At the rev-vdW-DF2//r2SCAN+rVV10 level, the reaction O-H* + HfI4 → O-HfI3* + HI at a full inhibitor layer of trimethoxy(propyl)silane (bound by Si(nPr)(OMe)3 + H* → SiC5H13O2* + CH4O; 2.8 per nm²), less one molecule per cell, on OH-terminated amorphous SiO<sub>2</sub> (4.1 OH nm⁻²) (1.45 nm² cell) (remark: not checked against measurements; one patch of a glass that a learned potential made; the slab has a lower form) shows an apparent barrier (transition state vs. separated reactants) of -0.45 eV, an activation energy E<sub>a</sub> referenced to the adsorbed state of 0.65 eV, an increase in TS energy caused by the inhibitor, relative to the uninhibited surface, each at its best site of 0.14 eV, an E(adsorbed products) − E(separated reactants) of -0.82 eV and a reaction energy from the separated reactants to the separated products of -0.53 eV.